ordered In0.75Ga0.25Te(11-20) surface (space group R-3m), film thickness 6.4 Å / HISS / work function φ: 4.4 eV
SrCu4Sn2(101) surface (space group I4/mcm), film thickness 14.0 Å / GGA-PBEsol / work function φ: 3.9 eV
NbRh5, (100) film, ≈8 Å thick, Nb → Hf substitution at the outermost Nb sites / rev-vdW-DF2 / work function φ: 4.7 eV
RhSn2, (101) film, ≈11 Å thick, Sn → Pb substitution at the outermost Sn sites / HSEsol / work function φ: 4.2 eV
YAuCuSi2, (100) film, ≈10 Å thick, Au → Cd substitution at the outermost Au sites / vdW-DF3-opt2 / work function φ: 4.6 eV
RuNiCuAl2 (space group I4mm), (110) surface, 4.2 Å film / r²SCAN / work function φ: 4.8 eV
NiSe, (110) film, ca. 9 Å thick / BLYP / work function φ: 4.4 eV
TiTaAl (space group P63/mmc), (10-10) surface, 7.9 Å film / SCAN+rVV10 / work function φ: 4.0 eV
CaMgCu(100) surface (space group P4/nmm), film thickness 16.9 Å / r²SCAN / work function φ: 3.1 eV
Ba5Zn4Ga (space group P4/mmm), (101) surface, 11.7 Å film / DFT-LDA / work function φ: 1.7 eV
ZrOsAs(10-10) surface (space group P-62m), film thickness 17.0 Å / HSE / work function φ: 3.8 eV
TaPt (space group Pmma), (001) surface, 5.0 Å film / HSE / work function φ: 4.2 eV